Calculated properties

HfW3Se7Te (P3m1) was studied in r2SCAN+D3(BJ), where its density equals 8.828 g/cm^3, its mean nearest-neighbor separation equals 2.581 Å, its lattice parameter a equals 3.415 Å, its c equals 26.27 Å and its average nearest-neighbor distance at the 6-coordinate Hf site equals 2.621 Å. Within r2SCAN meta-GGA, the Co-Cu-Al compound CoCuAl2 (Fm-3m) is found to have a density of 6.077 g/cm^3, a mean nearest-neighbor separation of 2.502 Å, a lattice parameter a of 5.778 Å and an average nearest-neighbor distance at the 8-coordinate Co site of 2.502 Å. Within r2SCAN meta-GGA, RbCuTe (P-6m2) is found to have a density of 4.937 g/cm^3, a mean nearest-neighbor separation of 2.961 Å, a lattice parameter a of 4.461 Å, a c of 5.399 Å and an average nearest-neighbor distance at the 12-coordinate Rb site of 3.731 Å. Hf2Zr2C (P-3m1) was studied in r2SCAN meta-GGA, where its density equals 9.546 g/cm^3, its mean nearest-neighbor separation equals 2.626 Å, its lattice parameter a equals 3.251 Å, its c equals 10.48 Å and its average nearest-neighbor distance at the 6-coordinate C site equals 2.273 Å. Hg2Zn2Se3S (C2) was studied in HSE06 hybrid DFT, where its density equals 6.599 g/cm^3, its mean nearest-neighbor separation equals 2.458 Å, its lattice parameter a equals 13.01 Å, its b-axis length equals 5.888 Å, its c equals 5.881 Å and its β angle of the conventional unit cell equals 116.6 degrees. Cd4SSe3 (R-3m) was studied in DFT (PBEsol), where its density equals 6.904 g/cm^3, its mean nearest-neighbor separation equals 2.776 Å, its lattice parameter a equals 3.935 Å, its c equals 38.67 Å and its average nearest-neighbor distance at the 6-coordinate Cd site equals 2.786 Å. Al2In3P4Sb (R3m) was studied in r2SCAN meta-GGA, where its density equals 4.242 g/cm^3, its mean nearest-neighbor separation equals 2.481 Å, its lattice parameter a equals 4.133 Å, its c equals 51.14 Å and its average distance from the In site to its first coordination shell equals 2.574 Å. AgPt3Cu2Al2 (Fmmm) was studied in r2SCAN meta-GGA, where its density equals 12.94 g/cm^3, its mean nearest-neighbor separation equals 2.648 Å, its lattice parameter a equals 7.161 Å, its b-axis length equals 7.803 Å, its c equals 8.030 Å and its avg. distance from Pt to its 12 NNs equals 2.712 Å. Within r2SCAN meta-GGA, SrSbAs (P3m1) is found to have a density of 5.219 g/cm^3, a mean nearest-neighbor separation of 3.004 Å, a lattice parameter a of 4.796 Å, a c of 4.541 Å and an average nearest-neighbor distance at the 12-coordinate Sr site of 3.586 Å. Within DFT (PBEsol), the Mn-In-Cd compound MnInCd (Pmmm) is found to have a density of 7.519 g/cm^3, a mean nearest-neighbor separation of 2.732 Å, a lattice parameter a of 4.629 Å, a b-axis length of 4.633 Å and an average nearest-neighbor distance at the 6-coordinate Cd site of 2.791 Å. KLi2F3 (potassium lithium fluoride) (I4/mmm) was studied in r2SCAN meta-GGA, where its density equals 2.681 g/cm^3, its mean nearest-neighbor separation equals 2.025 Å, its lattice parameter a equals 3.760 Å, its c equals 9.639 Å and its average nearest-neighbor distance at the 22-coordinate K site equals 3.043 Å. the Hf-Zr-Rh compound Hf3ZrRh2 (P4/mmm) was studied in DFT (PBEsol), where its density equals 12.50 g/cm^3, its mean nearest-neighbor separation equals 2.840 Å, its lattice parameter a equals 3.265 Å, its c equals 10.38 Å and its average nearest-neighbor distance at the 14-coordinate Zr site equals 3.210 Å. TaSi2C3 (P63mc) was studied in r2SCAN meta-GGA, where its density equals 6.504 g/cm^3, its mean nearest-neighbor separation equals 1.931 Å, its lattice parameter a equals 3.160 Å, its c equals 16.13 Å and its average nearest-neighbor distance at the 4-coordinate Ta site equals 2.070 Å. Nb4MoWC2N4 (Cm) was studied in r2SCAN meta-GGA, where its density equals 9.395 g/cm^3, its mean nearest-neighbor separation equals 2.200 Å, its lattice parameter a equals 5.913 Å, its b-axis length equals 5.720 Å, its c equals 7.787 Å and its β angle of the conventional unit cell equals 100.9 degrees. Within r2SCAN meta-GGA, Zr6IrPd (I4/mmm) is found to have a density of 8.561 g/cm^3, a mean nearest-neighbor separation of 2.930 Å, a lattice parameter a of 4.702 Å, a c of 14.84 Å and an average nearest-neighbor distance at the 14-coordinate Zr site of 3.220 Å. Al2ScPd2 (C2/m) was studied in DFT (PBEsol), where its density equals 6.285 g/cm^3, its mean nearest-neighbor separation equals 2.561 Å, its lattice parameter a equals 7.946 Å, its b-axis length equals 4.551 Å, its c equals 4.749 Å and its β angle of the conventional unit cell equals 106.4 degrees.